{"compound": "barium tungsten oxide BaW2O6", "space_group": "C2/m", "method": "HSE06", "volume [Å³ per atom]": 15}
{"compound": "Cr3Ir5 intermetallic", "space_group": "Amm2", "method": "r²SCAN", "formation energy [eV per atom]": -0.2}
{"compound": "rhenium aluminum germanide ReAlGe", "space_group": "I4mm", "method": "r²SCAN", "energy of the cheapest swap of two unlike atoms [eV]": 0.36}
{"compound": "zirconium aluminum carbide ZrAl4C4", "space_group": "P-3m1", "system": "hydrogen at an interstitial site (H_i)", "method": "r²SCAN", "binding energy of one added H atom [eV]": -0.03, "volume that one added H atom takes up [Å³]": 1.6, "change of the cell's net moment with one H atom added [μB]": 0.00}
{"compound": "MgAg12Zn6 intermetallic", "space_group": "R-3", "system": "(32-51) surface plane", "method": "r²SCAN", "surface energy [J/m²]": 0.9}
{"compound": "Y2Ir2Ga intermetallic", "space_group": "Immm", "system": "(001) surface plane", "method": "r²SCAN", "work function [eV]": 2.6}
{"compound": "Zr3Ti2Ga3 intermetallic", "space_group": "P63/mcm", "method": "r²SCAN", "density [g/cm³]": 6.43, "energy above competing phases [meV/atom]": -8, "cohesive energy [eV/atom]": 4.96, "states at Fermi level [per eV per atom]": 0.62}
{"compound": "pyrochlore Pr2Zr2O7", "method": "HSE06", "remark": "4f levels left out", "calculated band gap [eV]": 5.3}
{"compound": "BeGeAsP", "space_group": "Cc", "method": "r2SCAN+rVV10", "magnetic moment [μB per atom]": 0.0}
{"compound": "Al35SiAs36", "space_group": "P-3m1", "method": "r²SCAN", "volume [Å³ per atom]": 18}
{"compound": "iron nickel germanide Fe3Ni12Ge", "space_group": "P4/mmm", "system": "(001) surface plane", "method": "r²SCAN", "adsorption energy of whole H2O in r2SCAN [eV]": -0.47}
{"compound": "Sc4AsS3", "space_group": "I4/mmm", "method": "r2SCAN+rVV10", "volume [Å³ per atom]": 18}
{"compound": "Ti2AlN MAX phase", "system": "(10-10) surface plane", "method": "RPBE", "adsorption energy of H by RPBE [eV]": -0.649}
{"compound": "rubidium copper zirconium sulfide Rb2Cu2ZrS4", "space_group": "P42/mcm", "method": "r²SCAN", "electronic permittivity by r2SCAN": 4.83}
{"compound": "CuGa3As2Te2", "space_group": "P-4m2", "system": "neutral copper vacancy (VCu), Cu-rich", "method": "r²SCAN", "formation energy [eV]": 0.1}
{"compound": "Ba2Si5N8", "space_group": "Pmn21", "method": "DD-RSH-CAM with spin-orbit coupling", "calculated excess of the least direct gap over the band gap by DD-RSH-CAM [eV]": 0.00}
{"compound": "Ta3Ni7 intermetallic", "space_group": "P-1", "method": "r²SCAN", "density [g/cm³]": 12.72, "energy above competing phases [meV/atom]": 21, "cohesive energy [eV/atom]": 5.95, "states at Fermi level [per eV per atom]": 0.63}
{"compound": "Hf4PdCu intermetallic", "space_group": "P4/mmm", "system": "(103) surface plane", "method": "r²SCAN", "surface energy [J/m²]": 1.8}
{"compound": "ordered Rb1.75NaLi0.25CeF6", "space_group": "P1", "method": "r2SCAN+U", "remark": "the magnetic order is undecided", "largest atomic moment [μB]": 0.93, "magnetisation [T]": 0.06, "lead of parallel spins over the best other order [meV per magnetic atom]": 0.0}
{"compound": "AgIn3Sb2Te2", "space_group": "P-4m2", "method": "r2SCAN+rVV10", "shear modulus [GPa]": 17, "Young's modulus [GPa]": 46}
{"compound": "erbium gold germanide ErAuGe", "space_group": "P63mc", "method": "r²SCAN", "remark": "4f moments left out", "magnetic moment [μB per atom]": 0.0}
{"compound": "ZrFe3 intermetallic", "space_group": "P63/mmc", "method": "r²SCAN", "elongation of the equilibrium shape": 1, "flatness of the equilibrium shape": 1, "share of the equilibrium shape on its main form of face [%]": 26, "mean surface energy of the equilibrium shape [J/m²]": 2.351, "formation energy of a 5 nm particle [eV per atom]": 0.125, "sphericity of the equilibrium shape": 0.98}
{"compound": "platinum boride Pt4B3", "space_group": "C2/c", "method": "r²SCAN", "bulk modulus [GPa]": 233}
{"compound": "mercury beryllium telluride Hg4BeTe5", "space_group": "I-4", "method": "r2SCAN+rVV10", "bulk modulus [GPa]": 46}